formula; symmetry; case; theory; remark; result
TiW; Pmmn; V_W^× (next to 8 Ti and 6 W), Ti-rich limit, 32-atom supercell; OFR2; doubtful: it includes the strain energy of another functional's geometry; formation enthalpy 4.76 eV
Fe7Pt; Im-3m; V_Fe^× (next to 6 Fe and 2 Pt), Pt-rich limit, 32-atom supercell; PET-OMat-S (machine-learned potential); -; formation enthalpy 1.71 eV
(100) Cd4ZnS4Te surface; I-4m2; film 6.2 angstroms in thickness; BEEF-vdW; -; electron affinity (EA) 4.30 eV
Co4Ni3Cu3; P3m1; -; MS-B86bl; -; "near-Fermi-level density of states (DOS, window half-width ≈ 0.4 eV) 0.801 states/eV per atom; spin polarisation near the Fermi level -59.85 %; largest local spin magnetic moment μ_spin 1.834 μ_B"
LaFe2Si; R-3m; -; PBEsol; -; magnetization M 0.60 μ_B/atom
WSeTe; Pmmn; 2D sheet, 1 monolayer; r2SCAN-L; -; calculated minimum direct band gap 1.271 eV
AgPd7; C2/m; -; r2SCAN; -; "Ag–neighbour distance averaged over the 12 closest atoms 2.791 Å; Pd–neighbour distance averaged over the 12 closest atoms 2.780 Å"
Hf3SnSe8; P2/m; 2D sheet, thickness of 2 layers; HSE06+D3; -; electron affinity (EA) 5.70 eV
(100) Au2Cu8Si surface; C2/m; film 12.7 angstroms in thickness; HISS; doubtful: it includes the strain energy of another functional's geometry; surface energy per unit area 1.36 J m⁻²
VRu3; -; (111)-oriented film, thickness ~9 Å, Zn replacing the outermost Ru atoms; PBEsol; -; work function φ 4.83 eV
SnSi3C; Imm2; -; r2SCAN; -; "unit-cell parameter a 3.697 Å; unit cell dimension b 3.753 Å; cell length c 26.47 Å; mass per unit volume 3.888 g/cm^3; avg. NN distance rNN 2.240 Å; closest atom–atom distance 2.081 Å"
SrCaNI; P6_3mc; Te_I, substitution level 1/8; r2SCAN+D3(BJ); doubtful: the moment doesn't fit the electron count, so bands are partly filled on this k-mesh; "total magnetic moment per cell 0.778 μ_B; largest local spin magnetic moment μ_spin 0.292 μ_B"
Cd5S3Te2; R3m; (11-20) surface, 6.4 Å film; HISS; -; electron affinity (EA) 3.61 eV
SnGe2Si4; Imm2; neutral Sn vacancy (next to 2 Ge and 2 Si), 28-atom cell; r2SCAN; -; "mean outward relaxation of the nearest neighbours around the defect -0.182 Å; maximum host-atom displacement 0.406 Å"
(010) Hf2NbVN4 surface; Cm; film 6.2 angstroms in thickness; PET-OMat-S (machine-learned potential); -; surface energy per unit area 2.27 J m⁻²
Cd2HgO3; R-3m; -; MACE-MPA-0 (machine-learned potential); -; incompressibility 92 GPa